Compound  Symmetry  Case  Functional  Remark  E_surf [J/m²]
Cu2HgSe2S (110) surface  Cmc21  -  DFT-r2SCAN  -  0.3
AgAlGeTe4 (121) surface  I-4  -  DFT-r2SCAN  -  0.4
La5Ag3 (104) surface  P4/mmm  -  DFT-r2SCAN  -  0.8
Ti6Fe7Al16  Fm-3m  (100) surface  DFT-r2SCAN  -  1.9
Ca2BiO2(AsO4)  Cmc21  (010) facet  DFT-r2SCAN  -  0.6
AlPSe2S2  P222  (001) surface  DFT-r2SCAN  -  0.0
TiV5 (-111) surface  P-1  -  DFT-r2SCAN  -  2.5
Cd5TeS4 (101) surface  I-4m2  -  r²SCAN+rVV10  may be polar  0.6
ZnGaAlS4 (101) surface  I-4  -  DFT-r2SCAN  may be polar  0.7
cubic perovskite LaTiO3 (210) surface  -  -  DFT-r2SCAN  -  1.4
Sc5Se2 (31-1) surface  C2/c  -  DFT-r2SCAN  -  1.1
Cu2VO5  Pnnm  (101) surface  DFT-r2SCAN  -  0.5